Computed values

HLE16 predicts that NaCd2InS4 (I-42m) has an orientationally averaged effective hole mass (harmonic average) of 0.905 mₑ. DFT-PBEsol gives La2H2Te2SeS (Pm) (remark: doubtful) an orientationally averaged effective hole mass (harmonic average) of 0.731 mₑ. DFT (LDA) gives Li2TlCl3 (Immm) an orientationally averaged effective hole mass (harmonic average) of 0.852 mₑ. DFT-PBEsol predicts that ordered Zn1.5Cd0.5OS (C2) has an orientationally averaged effective hole mass (harmonic average) of 0.357 mₑ, a Voigt–Reuss–Hill shear modulus of 29.77 GPa, a modulus of elasticity (Hill average) of 81.17 GPa, an ω_max(Γ) of the simulation cell of 464.4 cm⁻¹, a formation energy referenced to the I-42d phases of Cd2OS and Zn2OS of 4.310 meV per atom and a ν_VRH of 0.363.